Compound  Case  Method  Remark  log10(R_Mo(110)/R_Si3N4) for uptake at 150 °C  log10(R_Mo(110)/R_Si3N4) for uptake at 250 °C  log10(R_Mo(110)/R_Si3N4) for uptake at 350 °C
clean Mo(110) vs. a-Si3N4 bearing 4.3 NH2/nm² and 4.3 NH/nm²  initial uptake of bis(tert-butylimido)bis(dimethylamido)molybdenum after the inhibitor butanal (100 Pa; a full layer wherever it stays), p_precursor = 10 Pa  transition-state theory on rev-vdW-DF2//r2SCAN+rVV10 (no better than guessing on published processes)  this method missed its lab check on sticking probabilities; first steps on ideal surfaces, not a film's selectivity; one patch of a glass that a learned potential made; the slab has a lower form; this approach missed its lab check on selectivity; uptake on Mo(110) may be too low  -60.3  -49.2  -41.7